| crystal | space group | case | method | remark | result |
|---|---|---|---|---|---|
| Sr2PdAl | R3m | - | SG4 | doubtful: it includes the strain energy of another functional's geometry | formation energy per atom -0.41 eV atom⁻¹ |
| orthorhombic perovskite ScCrO<sub>3</sub> | - | (001) surface, 7.5 Å slab | rigid-ion Morse (force field) | not the ground state | specific surface energy 2.42 J m⁻² |